Computed values

We ran TPSS on CaHMgP (R-3m, #166) (ε_biax = -1% in the (0001) plane) and found that its hole eff. mass (directional harmonic avg.) is 0.460 m_0, its elastic strain energy is 1.666 meV per atom and its average in-plane stress (tensile positive) is -1.335 GPa.
We ran DFT-PBEsol on CuHf5Mn4 (P4/mmm, #123) (uniaxial strain ε = -2.4% along [110]) and found that its average transverse strain is 0.946 %.
We ran HSEsol on AsO6SbSr (P312, #149) and found that its median optical transition energy E_med is 11.87 eV.
When hexagonal palladium monotelluride is calculated with v2-sregTM, the computed Eg is 0.00 eV. Experiment gives it a band gap of 0 eV (NiAs type, a metal, no gap).
When C26H26S2 (P-1, #2) (P = 3 GPa) is calculated with rVV10 (remark: doubtful: the cell isn't fully relaxed), the CBM effective mass is 2.33 m_0.
We ran M11-L on VCu (P4/mmm) (on the lattice of VRh) and found that its D(E) averaged from about 0.2 eV below to about 0.2 eV above EF is 1.330 states/eV per atom and its Fermi-surface average of vF is 2.728 10⁵ m/s.
When FeNiPt2 (P4/mmm, #123) (ε_biax = -1.5% in the (001) plane) is calculated with WC, the computed Eg is 0.00 eV.
When COSe (R3m) (+3% biaxial strain in the (10-10) plane) is calculated with rVV10, the frequency of the lowest Γ-point optical mode (negative values denote imaginary frequencies) is 83.58 cm⁻¹.
When AlIn3P2Sb2 (Cm, #8) is calculated with PET-MAD-S 1.6+D3(BJ) (machine-learned potential), the Hill-averaged shear modulus GH is 27.30 GPa, the Young's modulus (Voigt–Reuss–Hill average) is 70.56 GPa, the Poisson's ratio (Voigt–Reuss–Hill average) is 0.292, the Vickers hardness HV from an empirical formula is 4.122 GPa, the polycrystalline P-wave velocity is 4.313 km/s and the transverse sound velocity vt of the polycrystalline aggregate is 2.336 km/s.
When BaBiBrCa (R-3m, #166) (uniaxial strain ε = -3% along [1-100]) is calculated with LDA (VWN), the hole eff. mass (directional harmonic avg.) is 1.164 m_0.
We ran SevenNet-l3i5 (machine-learned potential) on AgAl4CoRu3 (Fmm2, #42) (+3.6% biaxial strain in (001), no Poisson relaxation) and found that its elastic strain energy is 39.72 meV per atom and its average in-plane stress (tensile positive) is 11.33 GPa.
We ran MACE-MPA-0 (machine-learned potential) on AlCuPt2 (P2/m, #10) (uniaxial strain ε = +1% along [001]) and found that its elastic strain energy is 0.623 meV per atom and its axial stress under uniaxial loading (tensile positive) is 1.382 GPa.